DFT results

MgPtIn4 (I4/mcm), (100) surface, 10.3 Å film by PBEsol (remark: doubtful) -> density of states within about 0.2 eV of the Fermi energy 0.564 states/eV per atom
Mg2SeTe (Cm), As substituting for Se (site 2 of 2), 1 in 12 by r²SCAN+rVV10 -> total magnetic moment per cell 1 μB, largest single-site spin moment (m_max) 0.432 μB
Ba2CaCr2O6 (#139) by vdW-DF-cx -> largest single-site spin moment (m_max) 2.696 μB
RaN2 (#15), (010)-oriented surface, 6.7 Å thick film by r²SCAN -> work function Φ 1.65 eV
LaCoPbGeSi (#44) by PBEsol+DMFT -> maximum long-time d-shell magnetic moment in the paramagnetic phase 0.092 μB, maximum equal-time d-shell moment 1.363 μB, quasiparticle mass enhancement factor m*/mb 1.151
Te5S (P1) by PET-OMAD-S+D3(BJ) (machine-learned potential) -> E_f -0.01 eV atom⁻¹
Ta2TiO6 (#136) by r²SCAN -> a-axis length 4.780 Å, unit-cell parameter c 9.101 Å
ScZnSn (#62), (100)-oriented surface, 13.3 Å thick film by HSE06 -> density of states within about 0.2 eV of the Fermi energy 0.409 states/eV per atom
SrPt2InSb (P21/m), (010) surface, 9.0 Å film by HSE06 (remark: doubtful: it includes the strain energy of another functional's geometry) -> γ_surf 0.78 J m⁻²
chalcopyrite CdSiAs2, substitutional silver on the silicon site (AgSi), 1 out of 8 by r²SCAN+rVV10 -> calculated largest spacing between adjacent energy levels near the Fermi level 0.749 eV, calculated energy gap between occupied and unoccupied states 0.000 eV [observed: undoped CdSiAs2 (chalcopyrite, I-42d): band gap = 1.55 eV]
In3Ga3S2Te4 (#8), substitutional phosphorus on the sulfur site (PS) (site 1 of 2), 1 out of 6 by PET-MAD-S 1.6+D3(BJ) (machine-learned potential) -> energy of substitution 1.37 eV
La2InGe2 (P4/mbm) by PBEsol -> volume per atom 25.4 Å³ per atom
wurtzite ZnSe (P63mc), Ca substituting for Zn, 1 in 24 by PBEsol (remark: doubtful: it includes the strain energy of another functional's geometry) -> energy of substitution -1.62 eV
RuCu5 (#12) by PBEsol -> density of states within about 0.2 eV of the Fermi energy 0.485 states/eV per atom, G_VRH 68.01 GPa, polycrystalline Young's modulus (Hill) 182.4 GPa, ν_VRH 0.341, polycrystalline longitudinal elastic wave velocity vl 5.351 km s⁻¹, isotropic aggregate VS 2.627 km s⁻¹
Sc6RuP2 (#189) by PBEsol -> lowest zone-center optical phonon frequency (negative if imaginary) 63.78 cm⁻¹
Cu2FeSnS4 (P-42m), neutral Fe vacancy, 32-atom cell by r²SCAN -> density of states within about 0.4 eV of the Fermi energy 0.419 states/eV per atom, spin polarization near EF -11.35 %, total magnetic moment per cell 4.775 μB, largest single-site spin moment (m_max) 3.394 μB
L10 CoPt, substitutional silicon on the cobalt site (SiCo), 1 out of 16 by PBEsol -> a-axis length 2.668 Å, unit-cell parameter c 3.645 Å, avg. dopant–NN distance (12 neighbors) 2.652 Å, relative change in mean atomic volume 0.170 %
Sc3SiSe (#11), (001)-oriented surface, 15.1 Å thick film by HSE06 -> density of states within about 0.2 eV of the Fermi energy 0.347 states/eV per atom
La5As4S (#139), (110)-oriented surface, 6.1 Å thick film by r²SCAN -> work function Φ 2.65 eV
Pb3O4 (#55), substitutional palladium on the lead site (PdPb) (site 1 of 2), 1 out of 12 by r²SCAN+rVV10 -> energy of substitution 1.64 eV
Ba2SeH2 (#139) by HSE06 -> a-axis length 4.183 Å, unit-cell parameter c 13.83 Å, D_calc 4.882 g/cc, ⟨dNN⟩ 2.805 Å, average distance between Se and its 20 nearest neighbours 3.850 Å
Fe3CoNi (P4mm) by EAM (force field) -> volume per atom 11.5 Å³ per atom
PdNiGa (#129), substitutional germanium on the gallium site (GeGa), 1 out of 8 by optB88-vdW -> density of states within about 0.4 eV of the Fermi energy 0.591 states/eV per atom
K2PdSSe (#8) by HSE06 -> calculated bandgap 1.99 eV